Computed values

Crystal & Space group & Case & Functional & Remark & Result \\
\hline
TiW2ZrC4 & C2/m, no. 12 & - & PET-OMAD-S (machine-learned potential) & - & lowest optical phonon frequency at Γ (imaginary shown as negative) 121.9 1/cm \\
Ir2FeW & P4/mmm, no. 123 & - & hybrid DFT (HSE06) & - & lowest optical phonon frequency at Γ (imaginary shown as negative) 91.32 1/cm \\
Co5Zr & Cmmm, no. 65 & - & MACE-MPA-0 (machine-learned potential) & - & lowest optical phonon frequency at Γ (imaginary shown as negative) 101.0 1/cm \\
Pt3Ir2 & R-3m, no. 166 & - & PET-OMat-S (machine-learned potential) & - & lowest optical phonon frequency at Γ (imaginary shown as negative) 41.86 1/cm \\
Ca2SiO4 & P21/m & - & MACE-MPA-0+D3(BJ) (machine-learned potential) & - & lowest optical phonon frequency at Γ (imaginary shown as negative) -30.22 1/cm \\
TiCuAl & Imma & - & EAM (force field) & - & lowest optical phonon frequency at Γ (imaginary shown as negative) -35.46 1/cm \\
GaYN2 & P-3m1, no. 164 & - & MACE-MPA-0 (machine-learned potential) & - & lowest optical phonon frequency at Γ (imaginary shown as negative) -191.6 1/cm \\
Fr2AsOF5 & I4mm, no. 107 & - & DFT-PBEsol & doubtful: the cell isn't fully relaxed & lowest optical phonon frequency at Γ (imaginary shown as negative) 43.94 1/cm; direction-averaged optical dielectric constant 2.298; isotropically averaged refractive index n(λ → ∞) 1.516; signed birefringence (nε − nω) 0.002 \\
C6H3I3 & P2_12_12_1, no. 19 & at a pressure of 1.5 GPa & PET-MAD-S 1.6+D3(BJ) (machine-learned potential) & - & lowest optical phonon frequency at Γ (imaginary shown as negative) 25.75 1/cm \\
Cr6Zr7 & R-3m, no. 166 & - & MACE-MPA-0 (machine-learned potential) & - & lowest optical phonon frequency at Γ (imaginary shown as negative) 49.62 1/cm \\
NiMo3W2 & Pmmm, no. 47 & - & hybrid DFT (HSE06) & - & lowest optical phonon frequency at Γ (imaginary shown as negative) -104.9 1/cm \\
GaV2C & R-3m, no. 166 & - & hybrid DFT (HSE06) & - & lowest optical phonon frequency at Γ (imaginary shown as negative) 129.8 1/cm \\
Al2InZr & P4/mmm, no. 123 & - & DFT-PBEsol & - & lowest optical phonon frequency at Γ (imaginary shown as negative) 126.0 1/cm \\
La2CuSn6 & Amm2 & - & PET-OMAD-S (machine-learned potential) & - & lowest optical phonon frequency at Γ (imaginary shown as negative) 36.46 1/cm \\
Hf2Mn3Ga & R-3m & - & PET-OMat-S (machine-learned potential) & - & lowest optical phonon frequency at Γ (imaginary shown as negative) 120.0 1/cm \\
Cu4Mg4LaCa & P-1, no. 2 & - & PET-OMat-S (machine-learned potential) & - & lowest optical phonon frequency at Γ (imaginary shown as negative) 58.50 1/cm \\